Formula	Symmetry	Case	Theory	Result
Sr2SnO3Se	Ama2	-	r2SCAN meta-GGA	lowest zone-centre optic mode frequency (negative when imaginary) -56.68 cm-1
tetragonal AuPd$_{2}$V	P4/mmm, tetragonal	-	DFT (PBEsol)	lowest zone-centre optic mode frequency (negative when imaginary) 77.40 cm-1
tetragonal AlGa$_{2}$InSb$_{4}$	P$\bar{4}$2m, tetragonal	-	r2SCAN meta-GGA	lowest zone-centre optic mode frequency (negative when imaginary) 48.83 cm-1; average lattice thermal conductivity at 300 K 19.07 W/m·K; phonon thermal conductivity κ$_{ph}$ in the plane normal to c at 300 K 19.09 W/m·K; κ$_{L}$ along the c axis at 300 K 19.02 W/m·K; average lattice thermal conductivity of the isotopically pure crystal at 300 K 19.30 W/m·K
tetragonal ScCuCl$_{4}$	I$\bar{4}$, tetragonal	in the unit cell of CuInCl$_{4}$	DFT (PBEsol)	lowest zone-centre optic mode frequency (negative when imaginary) 52.28 cm-1; ⟨ε$_{∞}$⟩ 3.609; isotropically averaged refractive index n(λ → ∞) 1.900; n$_{e}$ − n$_{o}$ 0.146
cubic InAg$_{2}$Hf	F$\bar{4}$3m, cubic	-	DFT (PBEsol)	lowest zone-centre optic mode frequency (negative when imaginary) 99.89 cm-1; λ$_{e}$-ph 0.549; electronic MFP λ$_{e}$ (T = 300 K) 4.317 nm
rhombohedral GaIn$_{4}$PAs$_{4}$	R3m, rhombohedral	+1.5% equibiaxial strain in (0001)	r2SCAN meta-GGA	lowest zone-centre optic mode frequency (negative when imaginary) 35.02 cm-1
orthorhombic Cd$_{3}$Zn$_{2}$SSe$_{4}$	Imm2, orthorhombic	-0.75% equibiaxial strain in (001)	HSE06 hybrid DFT	lowest zone-centre optic mode frequency (negative when imaginary) 38.67 cm-1
hexagonal Al$_{2}$Pt$_{3}$Sr	P6/mmm, hexagonal	-	r2SCAN meta-GGA	lowest zone-centre optic mode frequency (negative when imaginary) 50.30 cm-1